DFT results

1. LaY2Ir9 in R-3m: DFT-r2SCAN PDOS(EF) of lanthanum 5d orbitals per eV per atom of La 0.41, PDOS(EF) of lanthanum 4f orbitals per eV per atom of La 0.096, PDOS(EF) of yttrium 4d orbitals per eV per atom of Y 0.32, PDOS(EF) of iridium 5d orbitals per eV per atom of Ir 1.06